Simulation summary

r2SCAN predicts that YFe3Al2 [Cmmm, orthorhombic] has a spin polarisation of the current, negative for the minority spin of 82 %, a lowest plasma frequency of any direction of 4.08 eV, a highest plasma frequency of any direction of 4.73 eV, a resistivity times mean free path of 14.6 10⁻¹⁶ Ω m², a resistivity times mean free path, along the best axis of 12.9 10⁻¹⁶ Ω m² and a resistivity times mean free path, along the worst axis of 17.8 10⁻¹⁶ Ω m².
r2SCAN gives LaCu2Al3 [P6/mmm, hexagonal] a spin polarisation of the current, negative for the minority spin of 0.00 %, a lowest plasma frequency of any direction of 4.16 eV, a highest plasma frequency of any direction of 4.61 eV, a resistivity times mean free path of 17.4 10⁻¹⁶ Ω m², a resistivity times mean free path, along the best axis of 16.0 10⁻¹⁶ Ω m² and a resistivity times mean free path, along the worst axis of 21.3 10⁻¹⁶ Ω m².
r2SCAN gives CaAl5 [Cmcm, orthorhombic] a spin polarisation of the current, negative for the minority spin of 0.00 %, a lowest plasma frequency of any direction of 2.65 eV, a highest plasma frequency of any direction of 5.78 eV, a resistivity times mean free path of 16.1 10⁻¹⁶ Ω m², a resistivity times mean free path, along the best axis of 12.3 10⁻¹⁶ Ω m² and a resistivity times mean free path, along the worst axis of 40.6 10⁻¹⁶ Ω m².
r2SCAN predicts that B2 RhGa [Pm-3m, cubic] has a spin polarisation of the current, negative for the minority spin of 0.00 %, a lowest plasma frequency of any direction of 5.32 eV, a highest plasma frequency of any direction of 5.32 eV, a resistivity times mean free path of 14.3 10⁻¹⁶ Ω m², a resistivity times mean free path, along the best axis of 14.3 10⁻¹⁶ Ω m² and a resistivity times mean free path, along the worst axis of 14.3 10⁻¹⁶ Ω m².
r2SCAN gives TiRh4In3 [I4/mmm] a spin polarisation of the current, negative for the minority spin of 0.00 %, a lowest plasma frequency of any direction of 3.03 eV, a highest plasma frequency of any direction of 5.22 eV, a resistivity times mean free path of 15.9 10⁻¹⁶ Ω m², a resistivity times mean free path, along the best axis of 8.1 10⁻¹⁶ Ω m² and a resistivity times mean free path, along the worst axis of 30.8 10⁻¹⁶ Ω m².
r2SCAN gives PrNiGe [Pnma] a spin polarisation of the current, negative for the minority spin of 0.00 %, a lowest plasma frequency of any direction of 2.50 eV, a highest plasma frequency of any direction of 3.21 eV, a resistivity times mean free path of 17.3 10⁻¹⁶ Ω m², a resistivity times mean free path, along the best axis of 12.4 10⁻¹⁶ Ω m² and a resistivity times mean free path, along the worst axis of 22.3 10⁻¹⁶ Ω m².
r2SCAN predicts that Co2Al [P-3m1, trigonal] has a spin polarisation of the current, negative for the minority spin of 94 %, a lowest plasma frequency of any direction of 5.51 eV, a highest plasma frequency of any direction of 5.82 eV, a resistivity times mean free path of 11.8 10⁻¹⁶ Ω m², a resistivity times mean free path, along the best axis of 11.5 10⁻¹⁶ Ω m² and a resistivity times mean free path, along the worst axis of 12.4 10⁻¹⁶ Ω m².
r2SCAN predicts that Ni13Ga3Ge6 [P3121, trigonal] has a spin polarisation of the current, negative for the minority spin of 0.00 %, a lowest plasma frequency of any direction of 1.82 eV, a highest plasma frequency of any direction of 2.51 eV, a resistivity times mean free path of 29.0 10⁻¹⁶ Ω m², a resistivity times mean free path, along the best axis of 22.7 10⁻¹⁶ Ω m² and a resistivity times mean free path, along the worst axis of 33.7 10⁻¹⁶ Ω m².
r2SCAN gives Co2VSi [Fm-3m, cubic] a spin polarisation of the current, negative for the minority spin of 100 %, a lowest plasma frequency of any direction of 3.48 eV, a highest plasma frequency of any direction of 3.48 eV, a resistivity times mean free path of 12.2 10⁻¹⁶ Ω m², a resistivity times mean free path, along the best axis of 12.2 10⁻¹⁶ Ω m² and a resistivity times mean free path, along the worst axis of 12.2 10⁻¹⁶ Ω m².
r2SCAN predicts that Gd2MgIr2 [P4/mbm, tetragonal] has a spin polarisation of the current, negative for the minority spin of 0.00 %, a lowest plasma frequency of any direction of 2.14 eV, a highest plasma frequency of any direction of 2.43 eV, a resistivity times mean free path of 32.4 10⁻¹⁶ Ω m², a resistivity times mean free path, along the best axis of 29.3 10⁻¹⁶ Ω m² and a resistivity times mean free path, along the worst axis of 41.2 10⁻¹⁶ Ω m².
r2SCAN predicts that Mn4FeAl5 [P4/mmm] has a spin polarisation of the current, negative for the minority spin of 0.00 %, a lowest plasma frequency of any direction of 2.96 eV, a highest plasma frequency of any direction of 3.26 eV, a resistivity times mean free path of 18.9 10⁻¹⁶ Ω m², a resistivity times mean free path, along the best axis of 18.3 10⁻¹⁶ Ω m² and a resistivity times mean free path, along the worst axis of 20.2 10⁻¹⁶ Ω m².
r2SCAN predicts that Lu2RuIr3 [P63/mmc, hexagonal] has a spin polarisation of the current, negative for the minority spin of 0.00 %, a lowest plasma frequency of any direction of 3.10 eV, a highest plasma frequency of any direction of 4.44 eV, a resistivity times mean free path of 13.3 10⁻¹⁶ Ω m², a resistivity times mean free path, along the best axis of 9.6 10⁻¹⁶ Ω m² and a resistivity times mean free path, along the worst axis of 16.4 10⁻¹⁶ Ω m².